{"formula": "triclinic MoTiW2Si8", "sg": "P-1, No. 2", "xc": "DFT (PBE)", "Ti–neighbour distance averaged over the 10 closest atoms [angstrom]": 2.633}